When Ba on Hf's site next to Ba on Hf's site in monoclinic HfO2 [P21/c] (charge -1, spin 1/2, about C1 symmetry, nucleus: Ba with 10 O at 2.32 to 3.31 Å, part of the defect, 2.45 Å from the atom with the most spin) is calculated with hybrid DFT (HSE06) (remark: this charge is never the stable one; the isotropic part lacks core polarization), the principal ¹³⁷Ba hyperfine value (smallest in size) is 39.0 MHz, the principal ¹³⁷Ba hyperfine value (middle in size) is 39.5 MHz and the principal ¹³⁷Ba hyperfine value (largest in size) is 108 MHz.